Calculated properties

Crystal  Symmetry  System  Theory  Result
rhombohedral NaInCl₃  R3  -  HSE  computed bandgap 3.46 eV
monoclinic HfTiO₄  P2/c  no spin  r2SCAN+U  computed minimum direct band gap 3.82 eV
rock-salt ScBi  Fm3̄m  -  G0W0 from HSE06 with spin-orbit coupling  E_inv (G0W0, negative for inverted bands) -0.88 eV; class margin from G₀W₀ quasiparticle energies 0.03 eV
tetragonal InMo₄O₆  P4/mbm  (210) surface plane  r²SCAN  surface energy γ 0.98 J m-2
monoclinic BiScO₄  P2/c  -  HSE  computed minimum direct band gap 2.82 eV; crystal density 7.04 g/cm^3; energy above the lowest-energy combination of other phases 54 meV/atom
hexagonal Ni₂Si₃  P6₃/mmc  -  r²SCAN  crystal density 5.22 g/cm^3; energy above the lowest-energy combination of other phases 15 meV/atom; E_coh 5.05 eV/atom; density of states at the Fermi level 0.27 per eV per atom
rhombohedral Dy₂Fe₁₄Al₃  R3̄m  (0001) surface plane  r²SCAN  surface energy γ 1.94 J m-2
monoclinic Fe₅SiO₈  P2₁/c  -  r2SCAN+U  incompressibility 176 GPa
cubic HfSb  P2₁3  (210) surface plane  r²SCAN  surface energy γ 1.27 J m-2
monoclinic Ti₄V₃  P2₁/m  (302̄) surface plane  r²SCAN  WF 4.33 eV
BaRh3Ga2  P6/mmm  -  r²SCAN  crystal density 8.85 g/cm^3; energy above the lowest-energy combination of other phases -46 meV/atom; E_coh 4.67 eV/atom; density of states at the Fermi level 0.39 per eV per atom
tetragonal LaPtGe  I4₁md  -  the Boltzmann equation for a metal (r2SCAN, scaled by Ziman's formula, with PBEsol's spin-orbit correction)  r2SCAN Ziman electron-phonon resistivity at 77 K, SOC-corrected where applicable 24.75 uOhm cm